{"compound": "GeSe in the amorphous state", "system": "reaction Ge-Se + HF → Ge-F + H-Se of one molecule with one Ge-Se bond, at one 2.37 Å bond picked as typical, with the attacked Ge bonded to 2 Se and 2 Ge, and the leaving Se to 2 Ge at an angle of 107° to the bond, with the molecule beside it, before it reacts", "method": "r2SCAN+rVV10", "remark": "a learned potential made the glass; other bonds change too", "net atomic charge on the attacked Ge (Bader) [e]": 0.51, "leaving Se Bader charge [e]": -0.68, "q_Bader(F of the molecule) [e]": -0.82, "transferred-H Bader charge [e]": 0.71}
{"compound": "GeSe2 in the amorphous state", "system": "reaction Ge-Se + HF → Ge-F + H-Se of one molecule with one Ge-Se bond, at one 2.56 Å bond picked for a low transition state, with the attacked Ge bonded to 2 Se, and the leaving Se to 2 Ge at an angle of 111° to the bond, in the product", "method": "r2SCAN+rVV10", "remark": "a learned potential made the glass", "net atomic charge on the attacked Ge (Bader) [e]": 0.99, "leaving Se Bader charge [e]": -0.19, "q_Bader(F of the molecule) [e]": -0.77, "transferred-H Bader charge [e]": 0.04}
{"compound": "GeO2 in the amorphous state", "system": "reaction Ge-O + CH3OH → Ge-OCH3 + H-O of one molecule with one Ge-O bond, at one 1.75 Å bond picked for a low transition state, with the attacked Ge bonded to 4 O, and the leaving O to 2 Ge at an angle of 113° to the bond, before the molecule comes", "method": "r2SCAN+rVV10", "remark": "a learned potential made the glass", "net atomic charge on the attacked Ge (Bader) [e]": 2.48, "leaving O Bader charge [e]": -1.21}